Relaxed structures from a DFT study of interstitial O near the interface of amorphous ZrO2 on amorphous SiO2

They can include metastable forms and reference structures, such as a clean host or a free molecule. Learned potentials proposed many of the starting structures, and made any amorphous part.

A periodic cell (O301Si70Zr80), relaxed in HSE06:
451
Lattice="11 11 0 -11 11 0 0 0 24.5741" pbc="T T T"
Zr -2.961 7.374 0.135
O -3.977 14.701 0.084
O 7.052 14.704 0.109
Zr -2.963 18.387 0.139
Si -3.007 13.397 0.208
Si 8.007 13.386 0.212
Zr -7.686 10.795 0.258
Zr 3.275 10.783 0.271
O 0.725 8.725 0.478
O 1.222 3.284 0.585
O 1.187 14.303 0.583
O 0.765 19.764 0.551
Zr -6.67 7.613 0.935
Zr 4.318 7.612 0.925
O 7.043 12.269 0.945
O -3.953 12.279 0.962
O -1.685 2.816 1.102
O -1.702 13.838 1.099
Zr -0.381 4.654 1.184
O -4.759 8.028 1.238
O 6.224 8.031 1.23
Zr -0.401 15.683 1.183
Zr -0.22 10.35 1.304
O -9.365 11.3 1.307
O 1.579 11.29 1.311
O -1.981 8.747 1.414
O -1.983 19.753 1.419
Zr -0.192 21.417 1.375
O -2.271 5.866 1.505
Zr -3.733 10.116 1.507
Zr 7.262 10.113 1.511
O -2.289 16.902 1.554
O -7.568 9.297 1.939
O 3.398 9.288 1.935
O -7.015 11.92 1.917
O 3.963 11.896 1.916
O -1.947 11.164 2.024
O 9.023 11.158 2.043
Zr -8.769 13.137 2.129
Zr 2.224 13.144 2.117
O 0.652 5.89 2.336
O 0.651 16.907 2.325
O 3.452 6.712 2.523
O 4.18 14.382 2.542
O 3.443 17.718 2.52
O -6.826 14.402 2.582
Zr 5.663 12.971 2.749
Zr -5.331 12.991 2.768
O 0.182 1.482 2.966
O 0.209 9.114 2.977
O -5.146 10.829 2.972
O 5.847 10.817 2.97
O 0.206 12.586 3.017
O 7.386 14.025 3.013
O -3.61 14.056 3.035
O 0.2 20.147 3.012
Zr -1.728 12.933 3.148
Zr -1.734 1.91 3.165
Zr -3.119 4.998 3.191
O -1.187 4.157 3.256
Zr 1.667 7.662 3.294
O 7.526 9.127 3.333
O -3.456 9.155 3.329
O -1.172 15.172 3.26
Zr -3.108 16.028 3.26
Zr 1.666 18.686 3.292
Zr -1.656 8.297 3.446
Zr -1.66 19.296 3.44
O 1.559 3.509 3.478
O 1.646 14.568 3.469
Zr -7.262 10.491 3.554
Zr 3.727 10.484 3.554
O -5.045 5.495 3.658
Zr 3.961 16.066 3.718
O -5.027 16.52 3.722
Zr 3.997 5.095 3.753
O -8.444 12.044 3.989
O 2.552 12.04 3.981
O -2.669 6.662 4.344
Zr 0.378 5.021 4.393
O -2.787 11.624 4.416
O 8.203 11.606 4.439
Zr 0.393 16.04 4.385
O -2.638 17.677 4.418
O -0.074 7.136 4.476
O 2.741 8.795 4.548
O -0.067 18.144 4.459
O -8.256 8.808 4.55
O 2.202 6.009 4.665
O -5.648 12.717 4.695
O 5.345 12.714 4.68
O 2.208 17.024 4.668
Zr -4.285 10.123 4.904
Zr 6.718 10.094 4.913
Zr 1.141 2.025 5.078
Zr 1.138 13.039 5.055
O -0.997 2.37 5.251
O -6.282 10.186 5.263
O 4.72 10.17 5.255
O -1.005 13.387 5.267
O 3.868 3.888 5.408
O -1.739 9.086 5.357
O 3.886 14.898 5.399
O -1.743 20.103 5.353
O -3.39 4.423 5.483
O -4.81 8.196 5.529
O -3.37 15.441 5.532
O 6.179 8.168 5.555
O 4.508 17.308 5.646
Zr -4.443 6.237 5.711
O 4.485 6.294 5.679
O -10.712 11.191 5.69
O 0.281 11.21 5.694
Zr -4.451 17.22 5.83
O 1.261 3.917 5.9
O 1.268 14.915 5.89
O -0.838 5.322 6.08
O -0.813 16.337 6.087
Zr -6.832 8.391 6.229
Zr 4.143 8.385 6.216
Zr -1.79 11.431 6.156
Zr 9.22 11.38 6.17
Zr -1.166 7.332 6.3
Zr -1.172 18.336 6.292
Zr -6.549 13.201 6.436
Zr 4.472 13.208 6.425
Zr -1.969 3.661 6.626
Zr 2.768 5.163 6.692
O -8.579 12.646 6.725
O 2.434 12.647 6.709
Zr -1.932 14.685 6.669
Zr 2.784 16.171 6.675
O -3.674 10.699 6.759
O 7.328 10.66 6.781
O -2.94 6.762 7.13
O 0.466 8.099 7.208
Zr -10.095 10.098 7.199
Zr 0.882 10.142 7.224
O -2.911 17.783 7.193
O 0.499 19.061 7.17
O -2.608 12.886 7.27
O 8.395 12.855 7.257
O -8.163 9.688 7.408
O 2.81 9.703 7.38
O 3.209 7.018 7.597
O -6.101 11.559 7.637
O 4.9 11.563 7.623
O 3.221 18.01 7.571
O -5.081 13.884 7.688
O 5.946 13.873 7.684
O -1.115 10.404 7.833
O 9.917 10.353 7.837
O 3.431 3.689 8.042
O -5.879 8.754 7.991
O 5.092 8.781 7.969
O 3.457 14.686 8.03
O 1.244 5.558 8.095
O 1.278 16.516 8.1
O 0.086 3.028 8.182
O -5.16 5.758 8.226
O 0.082 14.033 8.186
O -5.13 16.77 8.181
Zr -4.217 11.993 8.342
Zr 6.788 11.974 8.339
O -2.147 4.264 8.556
Zr 1.878 13.255 8.636
O -2.141 15.28 8.601
Zr 1.858 2.231 8.68
O -9.936 11.349 8.762
O 1.047 11.398 8.782
Zr 1.654 7.446 8.887
Zr 1.686 18.419 8.862
Zr 3.972 10.366 9.034
Zr -3.189 6.037 9.058
Zr -6.983 10.357 9.066
Zr -3.145 17.079 9.132
Zr -0.136 4.656 9.344
O -1.189 6.524 9.372
Zr -6.076 7.375 9.429
Zr 4.88 7.363 9.364
Zr -5.846 15.001 9.358
Zr 5.16 14.993 9.36
Zr -0.119 15.644 9.383
O -1.143 17.515 9.395
O 3.176 8.523 9.734
O 0.421 8.943 9.738
O -4.913 10.458 9.713
O 6.001 10.463 9.746
O 8.476 12.08 9.744
O -7.584 12.315 9.664
O 3.411 12.313 9.66
O 0.456 19.882 9.708
O -7.793 8.503 9.754
Zr -0.825 10.792 9.83
Zr 10.265 10.778 9.841
O -2.543 12.11 9.755
O -4.046 7.611 9.915
O 6.89 7.649 9.893
O 3.821 5.783 10.045
O 3.839 16.782 10.077
O -4.972 13.227 10.16
O 6.035 13.205 10.152
O -4.066 4.606 10.292
O -4.079 15.636 10.303
O 1.439 3.623 10.438
O 1.445 14.57 10.47
O 1.102 6.307 10.602
O 8.925 9.14 10.557
O 1.14 17.252 10.566
Zr -2.967 13.901 10.699
Zr 8.043 13.872 10.669
O -1.915 9.297 10.78
O 0.023 1.139 10.996
O -1.148 3.793 11.013
O -1.115 14.728 11.039
Zr -0.579 7.673 11.051
Zr -3.929 9.376 11.111
Zr -0.47 18.625 11.108
Zr 6.871 9.345 11.158
O -0.09 11.977 11.175
O 4.06 14.639 11.165
O -6.953 14.656 11.159
O -5.868 8.344 11.427
O 5.033 8.279 11.416
O -7.1 10.595 11.42
O 3.845 10.565 11.46
Zr 2.65 5.098 11.58
Zr -6.779 12.683 11.579
Zr 4.232 12.658 11.559
Zr 2.67 16.09 11.58
O -1.183 20.606 11.618
O -2.056 17.61 11.941
Zr 0.264 2.721 12.053
O -2.038 6.668 12.064
Zr 0.3 13.642 12.094
Si -6.808 9.308 12.346
O 7.421 10.838 12.275
O -3.644 10.87 12.328
Si 4.134 9.266 12.362
O -8.598 12.928 12.531
O 7.996 13.361 12.543
O 2.428 12.936 12.552
O -3.046 13.394 12.568
O 0.374 7.876 12.741
O 0.512 18.399 12.791
O 5.549 12.542 13.002
O 7.261 8.127 13.098
O -8.086 8.703 13.127
O -5.488 12.596 13.051
O 1.044 4.397 13.174
O 3.506 5.889 13.198
O -3.748 8.217 13.152
O 2.937 8.644 13.24
Si 7.108 12.144 13.16
Si -3.932 12.187 13.206
O 3.514 16.909 13.182
O 0.937 15.314 13.302
Si -2.606 17.962 13.394
Si -2.606 7.082 13.491
O 5.265 9.675 13.499
O -5.801 9.742 13.575
O 0.285 1.896 13.876
O 0.345 12.798 13.928
Si -9.189 12.416 13.979
Si 1.896 12.423 14.026
O -9.116 10.836 14.081
O 2.13 10.861 14.166
O -3.295 16.76 14.222
O -3.274 5.893 14.35
Si 0.063 7.648 14.296
Si 6.199 8.605 14.275
Si -4.831 8.694 14.317
Si 0.086 18.433 14.331
O -1.33 4.216 14.431
O -1.52 18.681 14.358
O -1.539 7.832 14.46
Si -8.749 9.343 14.476
Si 0.261 4.627 14.612
Si 4.327 6.02 14.574
O -5.638 7.341 14.623
O 5.389 7.266 14.583
Si 2.332 9.347 14.584
Si 4.34 17.063 14.555
O -3.499 11.918 14.741
O 7.501 11.864 14.702
O -1.387 15.117 14.697
Si 0.215 15.506 14.771
O -5.986 15.57 14.828
O 5.105 15.646 14.77
O 0.447 6.203 14.871
O 0.923 19.621 15.015
O 0.946 8.726 15.101
O -8.279 13.095 15.104
O 2.797 13.158 15.127
O 0.393 17.073 15.118
Si -2.571 4.797 15.317
O 7.085 9.331 15.408
Si -2.687 15.8 15.39
O -3.936 9.41 15.46
O -7.687 9.332 15.685
O 3.386 9.261 15.803
O -3.744 3.832 15.909
Si 7.638 10.806 15.892
Si -3.266 10.853 15.914
O 3.475 17.283 15.927
O 0.699 3.909 15.989
O 3.531 6.327 15.971
O -3.846 14.814 15.982
O 0.707 14.766 16.118
Si 5.642 14.941 16.127
Si -5.464 14.858 16.194
O -1.709 10.886 16.398
O 5.001 13.484 16.418
O 9.143 10.879 16.502
O -6.127 13.398 16.475
O -1.849 5.46 16.598
Si -7.684 12.96 16.595
Si 3.474 12.994 16.579
O -2.174 16.711 16.627
O 0.211 1.476 17.008
O 6.687 11.2 17.131
O -8.013 11.488 17.145
O 3.304 11.496 17.115
O 0.416 12.319 17.13
Si -7.643 9.931 17.179
Si 0.833 2.969 17.29
Si 3.391 9.914 17.279
O -4.029 11.282 17.264
Si 4.295 6.217 17.406
Si 0.974 13.842 17.402
O 5.098 15.841 17.38
Si 4.171 17.181 17.392
O -6.015 15.742 17.453
O 2.428 2.907 17.567
O 5.58 7.189 17.585
O 2.581 13.862 17.616
O -5.797 7.379 17.727
O -6.157 9.913 17.699
Si -0.938 11.583 17.654
Si 9.955 11.677 17.66
O 4.767 9.635 18.022
Si -2.13 5.726 18.156
O -8.544 9.023 18.154
O 2.317 9.171 18.23
Si -2.057 16.75 18.229
O -3.476 6.536 18.294
Si -4.801 10.384 18.338
Si 6.169 10.306 18.353
O -1.777 12.742 18.442
O 9.078 12.816 18.44
O 3.042 17.398 18.535
O 0.084 3.494 18.637
O 3.247 6.644 18.556
O 7.106 9.028 18.687
O -0.715 17.514 18.693
O -0.919 6.583 18.753
Si -4.599 7.518 18.8
O -4.021 9.026 18.751
O -0.653 10.476 18.803
O 10.386 10.637 18.824
O 0.269 14.337 18.778
O -2.171 15.265 18.82
Si 6.518 7.523 18.859
O -3.258 17.529 18.907
O -2.359 4.349 18.956
Si 2.634 18.825 19.232
Si -1.378 3.118 19.253
Si 2.58 7.949 19.274
Si -1.252 14.04 19.265
O 6.018 11.246 19.635
O -5.041 11.257 19.658
O 1.187 7.507 19.872
O 1.251 18.616 19.972
Si -0.353 7.21 20.113
Si -0.29 18.231 20.075
O -5.036 7.098 20.307
O 5.78 7.291 20.272
Si -1.125 10.186 20.326
Si 9.904 10.213 20.315
O -7.296 8.315 20.361
O -1.092 19.605 20.392
O 3.497 8.455 20.526
O -1.098 8.589 20.526
O -2.611 10.733 20.628
O 8.419 10.744 20.654
O -1.382 2.883 20.868
Si -4.017 11.481 20.87
Si 7.006 11.478 20.872
O -1.371 13.866 20.882
O -3.824 13.063 21.021
O 7.174 13.062 21.034
O -0.526 6.142 21.323
Si -6.244 7.519 21.304
Si 4.626 7.619 21.34
O -0.513 17.196 21.31
O -0.121 10.948 21.353
O 10.896 10.905 21.396
Si -2.68 2.847 21.847
Si -2.68 13.844 21.842
O 3.903 6.287 21.904
O 3.962 17.248 21.907
O -3.241 4.312 22.216
O -4.72 10.924 22.2
O 6.275 10.914 22.185
O -3.235 15.313 22.2
O -5.609 8.463 22.479
O 5.335 8.482 22.535
O 0.994 1.891 22.814
O 1.035 7.529 22.778
Si -10.576 11.358 22.846
Si 0.412 11.364 22.812
O 0.989 12.895 22.809
O 1.025 18.549 22.834
Si -0.323 6.591 22.869
O -5.82 15.247 22.89
O 5.18 15.206 22.942
Si -0.345 17.63 22.865
O 2.582 4.125 22.994
O 2.579 15.125 23.004
Si 3.854 5.162 23.081
O 1.699 10.306 23.129
Si 3.865 16.142 23.102
Si -4.885 9.715 23.222
Si 6.088 9.736 23.239
O -9.282 10.311 23.165
O -2.477 13.069 23.267
O 8.535 13.069 23.268
O -1.595 18.505 23.331
Si -4.327 4.62 23.386
O -1.574 7.455 23.351
Si -4.328 15.631 23.362
Si 1.974 2.815 23.737
Si 1.57 8.708 23.709
Si 1.949 13.825 23.747
O -4.232 6.154 23.792
O -4.212 17.157 23.787
Si 1.579 19.719 23.763
O -0.195 5.376 23.938
O -0.252 16.407 23.933
O -3.505 9.355 23.99
O 7.468 9.369 24.004
O -0.581 11.065 24.02
O -7.835 8.651 24.099
O 3.142 8.654 24.093
O 10.443 11.079 24.068
O -7.89 12.81 24.312
O 3.068 12.821 24.359
O 3.903 5.949 24.485
O -5.739 10.263 24.506
O 5.23 10.299 24.509
O 3.902 16.947 24.495

A periodic cell (O301Si70Zr80, charge -1, net moment 1 μB), relaxed in HSE06:
451
Lattice="11 11 0 -11 11 0 0 0 24.5741" pbc="T T T"
Zr -2.952 7.366 0.141
O -3.93 14.663 0.086
O 7.065 14.668 0.133
Zr -2.921 18.371 0.093
Si -2.948 13.349 0.181
Si 8.04 13.355 0.217
Zr -7.713 10.742 0.276
Zr 3.279 10.747 0.292
O 0.751 19.67 0.446
O 0.752 8.667 0.474
O 1.216 3.276 0.583
O 1.249 14.28 0.586
Zr -6.654 7.58 0.943
O -3.903 12.187 0.855
O 7.085 12.219 0.93
Zr 4.346 7.589 0.958
O -1.628 13.793 1.046
O -1.651 2.795 1.096
Zr -0.351 15.688 1.141
Zr -0.372 4.664 1.175
O -4.747 8.023 1.267
O 6.262 8.018 1.255
Zr -0.207 10.281 1.282
O -9.421 11.251 1.33
O 1.565 11.267 1.325
O -2.192 16.788 1.296
Zr -0.198 21.274 1.28
O -2.258 5.777 1.391
O -1.964 8.706 1.446
O -1.959 19.702 1.431
Zr -3.671 10.11 1.522
Zr 7.306 10.087 1.528
O -7.58 9.248 1.935
O -7.033 11.846 1.907
O 3.955 11.857 1.927
O 3.409 9.257 1.951
O 9.116 11.145 2.031
O -1.88 11.164 2.04
Zr -8.755 13.126 2.123
Zr 2.242 13.136 2.145
O 0.609 5.923 2.364
O 0.622 16.948 2.371
O 3.419 6.682 2.517
O -6.836 14.312 2.496
O 4.181 14.322 2.492
O 3.438 17.681 2.516
Zr -5.325 12.929 2.699
Zr 5.679 12.927 2.715
O -3.585 13.919 2.822
O -5.119 10.815 2.942
O 0.233 9.093 2.995
O 5.864 10.806 2.955
O 7.417 13.951 2.972
Zr -3.165 15.914 2.959
O 0.252 20.074 2.975
O 0.275 1.635 3.055
Zr -3.155 4.934 3.061
O 0.286 12.67 3.065
Zr -1.677 1.905 3.164
O -1.183 4.162 3.243
Zr -1.661 12.953 3.161
O -1.145 15.168 3.156
Zr 1.695 7.65 3.323
Zr 1.709 18.644 3.322
O -3.371 9.229 3.384
O 7.629 9.225 3.37
O 1.724 3.625 3.459
O -5.097 5.431 3.534
Zr -1.612 8.293 3.53
O 1.761 14.655 3.476
O -5.114 16.433 3.473
Zr -1.616 19.288 3.504
Zr -7.27 10.46 3.563
Zr 3.712 10.469 3.583
Zr 3.894 4.981 3.686
Zr 3.869 15.974 3.677
O -8.381 12.067 4.01
O 2.591 12.069 4.019
O -2.727 17.651 4.015
O -2.733 6.635 4.142
Zr 0.362 5.043 4.407
O 8.275 11.608 4.447
Zr 0.322 16.051 4.41
O -2.694 11.636 4.45
O -0.068 7.128 4.575
O -8.223 8.81 4.562
O 2.752 8.797 4.559
O -0.053 18.145 4.593
O 2.211 6.018 4.683
O -5.549 12.728 4.661
O 5.406 12.727 4.663
O 2.195 17.025 4.681
Zr 6.719 10.146 4.915
Zr -4.248 10.202 4.916
O -3.259 15.363 4.959
Zr 1.17 2.068 5.069
Zr 1.163 13.099 5.093
O -6.253 10.232 5.248
O -0.982 2.403 5.259
O 4.73 10.199 5.253
O -0.988 13.479 5.262
O -3.44 4.417 5.364
O 6.179 8.21 5.408
O -7.125 14.869 5.394
O 3.899 14.933 5.413
Zr -4.367 17.235 5.424
O -1.651 20.04 5.44
Zr -4.425 6.299 5.478
O -4.779 8.266 5.481
O -1.693 8.986 5.466
O 4.585 6.26 5.67
O -10.665 11.227 5.682
O 0.33 11.263 5.71
O 4.551 17.344 5.665
O 1.27 3.938 5.9
O 1.252 14.984 5.901
O -0.869 5.307 6.096
O -0.916 16.37 6.149
Zr 4.214 8.362 6.243
Zr 9.282 11.392 6.182
Zr -1.712 11.525 6.204
Zr -6.777 8.422 6.261
Zr -6.521 13.169 6.372
Zr 4.506 13.229 6.388
Zr -1.121 7.307 6.468
Zr -0.987 18.398 6.48
Zr -2.066 3.678 6.559
Zr -2.209 14.816 6.58
Zr 2.796 5.203 6.7
O -8.555 12.628 6.722
O 2.49 12.715 6.708
Zr 2.79 16.236 6.704
O 7.397 10.63 6.784
O -3.582 10.71 6.779
O -2.984 18.076 7.038
O -3.051 6.665 7.061
O -3.785 16.175 7.131
O 2.933 9.804 7.231
Zr 0.993 10.11 7.184
Zr -9.929 10.215 7.214
O 8.414 12.848 7.247
O -2.611 12.956 7.25
O 0.516 8.108 7.306
O -8.016 9.816 7.305
O 0.643 19.189 7.318
O 3.12 7.066 7.544
O -6.038 11.564 7.596
O 4.959 11.584 7.554
O 3.209 18.071 7.604
O -5.064 13.846 7.65
O 5.985 13.874 7.676
O 10.037 10.418 7.858
O -0.995 10.475 7.855
O 3.434 3.71 8.033
O -5.835 8.749 8.018
O 5.109 8.724 7.999
O 1.253 5.517 8.129
O 3.463 14.753 8.051
O 1.246 16.579 8.095
O 0.098 2.961 8.2
O 0.162 13.958 8.236
Zr 6.828 11.935 8.322
Zr -4.165 11.976 8.34
O -2.171 4.268 8.489
O -5.339 5.74 8.482
Zr 1.9 2.288 8.672
Zr 1.928 13.257 8.666
O -2.087 15.194 8.665
O 5.445 5.752 8.753
O 1.288 11.283 8.801
O -9.749 11.332 8.865
Zr -3.285 6.01 9.031
Zr 3.962 10.458 8.966
Zr -3.326 16.958 9.004
Zr 1.714 7.354 9.073
Zr -6.968 10.467 9.053
Zr 1.745 18.383 9.073
O -1.292 6.567 9.221
O -1.296 17.546 9.231
Zr -0.202 4.632 9.299
Zr -5.845 14.844 9.349
Zr 5.187 14.887 9.342
Zr -0.157 15.627 9.328
Zr -6.136 7.441 9.48
Zr 4.829 7.481 9.556
O -7.821 8.718 9.711
O 3.128 8.75 9.675
O 6.035 10.449 9.677
O -4.914 10.466 9.698
O -2.493 12.045 9.722
O 8.471 12.01 9.742
O 3.55 12.433 9.664
O -7.448 12.474 9.663
O 0.413 8.852 9.848
Zr -0.732 10.717 9.843
O -4.081 7.598 9.949
O 6.908 7.612 9.921
Zr 10.262 10.687 9.854
O 0.428 19.855 9.881
O -4.908 13.162 10.192
O 6.061 13.164 10.188
O 3.379 17.178 10.169
O -4.016 4.526 10.283
O 3.248 6.295 10.256
O -4.028 15.518 10.286
O 1.415 3.559 10.443
O 1.464 14.567 10.482
O 0.781 6.134 10.636
Zr -2.875 13.867 10.642
O 0.868 17.162 10.614
Zr 8.041 13.795 10.701
O -1.943 9.304 10.774
O 9.06 9.281 10.787
O -1.158 3.724 10.973
Zr -0.707 7.59 11.031
Zr -0.715 18.557 11.014
Zr -3.945 9.397 11.098
Zr 7.044 9.382 11.061
O -0.024 11.994 11.117
O -6.966 14.816 11.111
O -1.083 14.763 11.055
O 4.069 14.796 11.117
O -0.081 0.967 11.158
O -5.916 8.43 11.442
O 5.069 8.444 11.483
O -7.083 10.726 11.474
O 3.875 10.721 11.548
Zr -6.757 12.79 11.617
Zr 4.233 12.762 11.609
Zr 2.539 16.127 11.629
Zr 2.495 5.136 11.658
Zr 0.25 2.663 12.019
O -2.195 17.578 12.001
O -2.167 6.618 12.061
Zr 0.295 13.658 12.068
O -3.706 10.869 12.345
O 7.253 10.856 12.324
Si -6.837 9.405 12.368
Si 4.164 9.414 12.43
O -8.593 13.012 12.543
O -2.936 13.351 12.534
O 2.426 13.014 12.587
O 8.02 13.325 12.584
O 0.328 7.777 12.694
O 0.317 18.635 12.695
O 7.188 8.197 13.129
O -8.135 8.773 13.103
O -5.435 12.717 13.058
O 5.53 12.7 13.074
O 0.94 4.397 13.164
O -3.816 8.223 13.159
O 2.908 8.738 13.204
Si -3.897 12.223 13.193
Si 7.052 12.177 13.213
O 3.441 16.938 13.231
O 3.408 5.89 13.277
O 0.924 15.379 13.251
Si -2.716 18.005 13.439
Si -2.688 7.073 13.493
O -5.854 9.787 13.633
O 5.165 9.778 13.686
O 0.294 1.931 13.895
O 0.32 12.873 13.929
Si -9.172 12.494 13.999
Si 1.863 12.474 14.043
O -9.045 10.921 14.112
O 2.042 10.908 14.187
Si 0.016 7.619 14.253
Si -4.875 8.72 14.334
Si 6.136 8.664 14.32
O -3.39 16.811 14.288
Si -0.009 18.552 14.255
O -3.34 5.905 14.391
O -1.586 7.828 14.415
O -1.616 18.731 14.385
O -1.404 4.203 14.454
Si -8.789 9.396 14.463
Si 0.186 4.613 14.616
Si 4.283 6.049 14.612
O 5.324 7.31 14.598
Si 2.272 9.384 14.559
Si 4.285 17.091 14.586
O -5.69 7.371 14.654
O -3.489 11.941 14.736
O 7.456 11.88 14.746
O -1.411 15.203 14.656
Si 0.191 15.599 14.712
O 5.054 15.673 14.808
O 0.379 6.189 14.884
O -5.999 15.608 14.864
O 0.887 8.723 15.03
O 0.378 17.177 14.988
O 0.837 19.729 14.955
O -8.262 13.192 15.111
O 2.769 13.183 15.154
Si -2.628 4.802 15.342
Si -2.712 15.837 15.395
O 7.054 9.342 15.47
O -3.945 9.43 15.458
O -7.759 9.304 15.697
O 3.277 9.293 15.821
O -3.797 3.843 15.946
Si 7.614 10.818 15.928
Si -3.26 10.869 15.9
O 0.657 3.905 15.991
O 3.509 6.341 16.027
O -3.845 14.827 15.998
O 3.43 17.304 15.968
O 0.697 14.88 16.073
Si -5.463 14.886 16.216
Si 5.592 14.96 16.159
O -1.698 10.898 16.375
O 9.134 10.891 16.497
O -6.122 13.425 16.505
O 4.961 13.499 16.459
O -1.88 5.458 16.611
Si -7.683 12.999 16.602
Si 3.431 13.019 16.61
O -2.172 16.73 16.631
O 0.209 1.478 17.023
O -8.015 11.512 17.107
O 0.381 12.406 17.068
Si -7.644 9.954 17.161
O 6.701 11.241 17.187
O 3.241 11.529 17.165
Si 0.818 2.978 17.295
Si 3.344 9.941 17.291
O -3.996 11.298 17.267
Si 0.936 13.93 17.35
Si 4.297 6.231 17.443
O 5.059 15.859 17.418
Si 4.138 17.202 17.423
O -6.001 15.761 17.488
O 2.413 2.925 17.58
O 5.578 7.211 17.607
O -6.133 9.95 17.616
Si -0.941 11.631 17.619
O 2.536 13.926 17.61
O -5.821 7.399 17.745
Si 9.943 11.683 17.659
O 4.752 9.669 17.979
Si -2.145 5.732 18.167
O -8.506 9.08 18.198
Si -2.062 16.777 18.228
O -3.489 6.547 18.3
O 2.315 9.186 18.283
Si -4.798 10.399 18.316
Si 6.138 10.335 18.377
O -1.799 12.78 18.401
O 9.073 12.825 18.443
O 0.072 3.506 18.642
O 3.26 6.651 18.605
O 3.02 17.431 18.573
O -0.924 6.588 18.744
O 7.068 9.06 18.733
O 0.22 14.414 18.722
O -0.703 17.525 18.667
Si -4.613 7.527 18.805
O -4.039 9.035 18.75
O -0.619 10.541 18.778
O 10.362 10.626 18.812
O -2.223 15.299 18.83
Si 6.512 7.544 18.881
O -3.235 17.59 18.913
O -2.37 4.359 18.977
Si -1.284 14.075 19.233
Si -1.387 3.125 19.258
Si 2.585 7.954 19.313
Si 2.631 18.867 19.261
O -5.049 11.261 19.643
O 5.974 11.256 19.674
O 1.186 7.499 19.886
O 1.222 18.694 19.954
Si -0.36 7.221 20.102
Si -0.302 18.247 20.053
O -5.043 7.097 20.309
O 5.775 7.268 20.286
Si -1.104 10.215 20.291
Si 9.884 10.209 20.304
O -7.307 8.317 20.413
O -1.138 19.599 20.385
O -1.097 8.615 20.476
O 3.5 8.447 20.571
O -2.592 10.765 20.58
O 8.411 10.764 20.656
Si -4.011 11.48 20.848
O -1.374 13.872 20.845
O -1.38 2.881 20.871
Si 6.992 11.487 20.891
O -3.832 13.064 21.012
O 7.169 13.072 21.048
O -0.553 6.159 21.314
Si -6.239 7.504 21.324
O -0.098 10.939 21.34
O -0.498 17.177 21.259
Si 4.637 7.603 21.368
O -0.086 21.89 21.358
Si -2.671 13.839 21.819
Si -2.671 2.844 21.858
O 3.925 6.268 21.938
O 3.983 17.218 21.917
O -3.216 4.308 22.249
O -4.688 10.891 22.176
O 6.284 10.921 22.214
O -3.224 15.306 22.198
O -5.583 8.436 22.494
O 5.367 8.474 22.542
O 1.078 18.522 22.728
O 1.01 1.864 22.806
O 1.048 7.516 22.753
Si -10.556 11.329 22.811
Si 0.427 11.33 22.811
O 0.998 12.861 22.824
Si -0.281 17.585 22.816
Si -0.315 6.585 22.861
O -5.8 15.215 22.919
O 2.607 4.095 23.01
O 2.616 15.075 22.991
O 5.207 15.177 22.955
Si 3.877 5.135 23.111
O -9.261 10.279 23.133
O 1.715 10.271 23.133
Si 3.886 16.108 23.109
Si -4.88 9.709 23.225
O -2.437 13.053 23.226
Si 6.104 9.731 23.257
O 8.555 13.052 23.267
O -1.535 18.449 23.308
Si -4.31 4.6 23.416
O -1.562 7.45 23.358
Si -4.305 15.607 23.376
Si 1.974 2.793 23.748
Si 1.599 8.67 23.704
Si 1.985 13.781 23.747
Si 1.613 19.67 23.689
O -4.238 6.134 23.826
O -4.214 17.139 23.793
O -0.157 5.368 23.917
O -0.109 16.368 23.866
O -3.506 9.348 24.009
O 7.497 9.364 24.002
O -0.578 11.002 24.002
O 10.443 11.024 24.009
O -7.82 8.605 24.087
O 3.167 8.613 24.101
O 3.1 12.76 24.331
O -7.917 12.78 24.355
O 3.928 5.92 24.515
O -5.777 10.257 24.466
O 5.238 10.27 24.526
O 3.91 16.911 24.503
